Simulation summary

With transition-state theory on ωB97M-V//r²SCAN+rVV10, we obtain for the reaction [C4H7O2]* + HfCl4 → Cl* + [C4H7O2]HfCl3 at a full inhibitor layer of butanoic acid (bound by nPrCOOH + OH* → C4H7O2* + H2O; 3.4 per nm²) on amorphous SiO2 with 4.1 OH per nm² (1.45 nm² cell, gas at 10 Pa) (remark: not checked against measurements; an unconfirmed saddle; one patch of a glass that a learned potential made; the separated products may be too high; the slab has a lower form; with estimated vibrations) a log10 of the net rate per site in s⁻¹, ignoring competing reactions (150 °C) of -5.3, a log10 of the net rate per site in s⁻¹, ignoring competing reactions (250 °C) of -2.0 and a log10 of the net rate per site in s⁻¹, ignoring competing reactions (350 °C) of 0.6.
With transition-state theory on ωB97M-V//r²SCAN+rVV10, we obtain for the reaction N-H* + SiMe3(NHSiMe3) → N-SiMe3* + SiMe3(NH2) (SiMe3(NHSiMe3) = hexamethyldisilazane) on non-crystalline Si3N4 with 4.3 surface NH2 and 4.3 surface NH per square nanometer (1.16 nm² supercell, gas pressure 10 Pa) (remark: r2SCAN+rVV10 missed its lab check on sticking probabilities; its edge-sharing tetrahedra may be unusually reactive; one patch of a glass that a learned potential made; the slab has a lower form) a log10 of the net rate per site in s⁻¹, ignoring competing reactions (150 °C) of -13.5, a log10 of the net rate per site in s⁻¹, ignoring competing reactions (250 °C) of -11.3, a log10 of the net rate per site in s⁻¹, ignoring competing reactions (350 °C) of -9.8 and a log10 of the net rate per site in s⁻¹, ignoring competing reactions (450 °C) of -8.7.